Q: What does DD-PBE0 on HSE06 geometries give for a Ni-for-Si substitution in 4H-SiC (#186) (4H polytype, charge 0, spin 1, on the hexagonal site of Si, about Cs symmetry, nucleus: C with 3 Si at 1.86 Å and 1 Ni at 1.97 Å, 1.97 Å from the atom with the most spin)?
A: The A_iso(¹³C) is 30.1 MHz, the ¹³C anisotropic hyperfine parameter b (A∥ = a + 2b) is 10.3 MHz and the atomic spin population (Voronoi partitioning) is 0.232 electrons.